[r²SCAN+SOC] ZrZn5 (Cmmm): volume per atom = 15.6 Å³ per atom
[r²SCAN+D3(BJ)] Nb2O2IBr3 (P1), +3% uniaxial strain along [010], other dimensions held: total energy per atom referenced to zero strain = 6.913 meV/atom, σ_uniaxial (tensile > 0) = 2.996 GPa
[CHGNet 0.3.0 (machine-learned potential)] Heusler ScCu2In, +2% (001) biaxial strain, out-of-plane dimension fixed: lowest Γ-point phonon frequency excluding acoustic modes (imaginary reported as negative) = 29.53 cm-1
[hybrid DFT (HSE06)] rhombohedral BeZn2S3 (R3m): theoretical band gap Eg = 4.10 eV
[DFT (r2SCAN)] ruthenium (remark: doubtful: the k-mesh, or the interpolation on it, may be too coarse): lowest Γ-point phonon frequency excluding acoustic modes (imaginary reported as negative) = 197.3 cm-1
[DFT (r2SCAN)] Y4GaN5 (Immm), on the lattice of Sc4GaN5: lowest Γ-point phonon frequency excluding acoustic modes (imaginary reported as negative) = -193.2 cm-1
[MACE-MPA-0 (machine-learned potential)] cubic BSbO4 (F-43m): formation energy from the elements = -1.54 eV per atom
[PBE0-1/3] zinc-blende SiGe (F-43m): theoretical direct band gap = 3.833 eV
[DFT (PBEsol)] Zr2Cu3Ga (R-3m): density of states within about 0.2 eV of the Fermi energy = 1.011 states/eV per atom, degree of spin polarisation around EF = 35.79 %, isotropic shear modulus μ (Hill approximation) = 63.30 GPa, VRH-averaged elastic modulus E = 164.4 GPa, second-order elastic constant C11 = 223.7 GPa, second-order elastic constant C12 = 94.55 GPa
[PET-OMat-S+D3(BJ) (machine-learned potential)] 3R-indium monoselenide: volume per atom = 29.3 Å³ per atom
[hybrid DFT (HSE06)] TaWTi2C4 (Pmm2): theoretical band gap Eg = 0.00 eV
[DFT (PBEsol)] hexagonal Sr2Ag3AuAl6 (P-6m2): theoretical band gap Eg = 0.00 eV